{"compound": "Hf2AlSi2", "space_group": "Immm", "method": "HSEsol", "volume [Å³/atom]": 16.4}
{"compound": "Pt2AgZn", "space_group": "P4/mmm", "method": "PBEsol", "resistivity times mean free path, ρλ (in the basal plane) [10⁻¹⁶ Ω m²]": 8.423, "resistivity times mean free path, ρλ (along c) [10⁻¹⁶ Ω m²]": 11.11, "Poisson's ratio (Hill average)": 0.358, "longitudinal speed of sound in a polycrystal [km/s]": 4.196, "transverse speed of sound in a polycrystal [km/s]": 1.976, "elastic Debye temperature [K]": 269.4}
{"compound": "NaLi2LaP2", "space_group": "P-3m1", "method": "PBEsol", "elastic Debye temperature [K]": 439.7}
{"compound": "Sr3SeTe2", "space_group": "P-3m1", "method": "LDA", "calculated band gap [eV]": 1.47}
{"compound": "Ag5In", "space_group": "P-62m", "method": "PET-OMAD-S (machine-learned potential)", "energy of formation [eV/atom]": -0.04}
{"compound": "BaSrMgAs2", "space_group": "Cmc2_1", "system": "at 0.5 gigapascals", "method": "r2SCAN", "static permittivity": 14.9}
{"compound": "Fr2NaGaF6", "space_group": "Fm-3m", "method": "PET-MAD-S 1.6 (machine-learned potential)", "elastic constant C11 [GPa]": 21.13, "elastic constant C12 [GPa]": 47.20, "elastic constant C44 [GPa]": 16.17}
{"compound": "MgTlO6Br", "space_group": "P312", "system": "cell parameters taken from MgTlO6I", "method": "HSE06", "remark": "doubtful", "calculated smallest direct gap [eV]": 1.074}
{"compound": "ZnCd3STe3", "space_group": "P3m1", "method": "LDA", "shear modulus (Hill average) [GPa]": 13.08, "Young's modulus (Hill average) [GPa]": 35.99, "elastic constant C11 [GPa]": 60.63, "elastic constant C12 [GPa]": 42.17, "elastic constant C13 [GPa]": 35.24, "elastic constant C33 [GPa]": 91.70}
{"compound": "CoMnO3", "space_group": "R-3", "method": "r2SCAN", "calculated smallest direct gap [eV]": 0.626}
{"compound": "ordered Ga0.25Al0.75As0.75Sb0.25", "space_group": "Cm", "system": "under biaxial strain of -0.5% in the (100) plane", "method": "r2SCAN", "remark": "without LO-TO splitting", "top optical phonon [cm-1]": 363}
{"compound": "Ba2Bi3", "space_group": "Immm", "system": "under biaxial strain of -1% in the (001) plane", "method": "MACE-MPA-0 (machine-learned potential)", "remark": "without LO-TO splitting", "top optical phonon [cm-1]": 96}